Crystal & Space group & Functional & Peak p-type ZT at 600 K with the lattice thermal conductivity scaled from 300 K \\
\hline
SbS2 & P21, No. 4 & derived from AMSET without the carriers' screening of phonons (r²SCAN's bands fitted to HSE06's, with spin-orbit coupling), and from the phonons' Boltzmann equation (r²SCAN+rVV10) & 0.325 \\
Sr3InP3 (strontium indium phosphide) & Pnma, No. 62 & derived from AMSET without the carriers' screening of phonons (r²SCAN's bands fitted to HSE06's, with spin-orbit coupling), and from the phonons' Boltzmann equation (r²SCAN+rVV10) & 0.143 \\
Al2BiP (aluminum bismuth phosphide) & I-42d, No. 122 & derived from AMSET without the carriers' screening of phonons (r²SCAN's bands fitted to HSE06's, with spin-orbit coupling), and from the phonons' Boltzmann equation (r²SCAN+rVV10) & 0.133 \\
zircon-type tantalum borate & - & derived from AMSET without the carriers' screening of phonons (r²SCAN's bands fitted to HSE06's, with spin-orbit coupling), and from the phonons' Boltzmann equation (r²SCAN) & 0.0097 \\